compound, case, theory, remark, integrated s spin density within the atom's PAW sphere [electrons], p-orbital spin population in the atom's PAW sphere [electrons], nd↑ − nd↓ in the atom's PAW sphere [electrons]
amorphous InGaZnO₄ (a-InGaZnO₄), "In atom (neighbours O at 2.08, 2.12, 2.12, 2.16 and 2.39 Å; nearest metal Zn at 3.25 Å; 2.48 Å from the defect) at an O vacancy (charge +1; the missing O was bonded to 1 In, 1 Ga and 1 Zn; nearest metals Ga at 1.9 Å, Zn at 2.3 Å, In at 2.5 Å, Zn at 3.2 Å and In at 3.4 Å)", r2SCAN meta-GGA, a learned potential made the glass; it may ionize in a larger cell; this form is never the stable one in HSE06, 0.008, 0.003, 0.001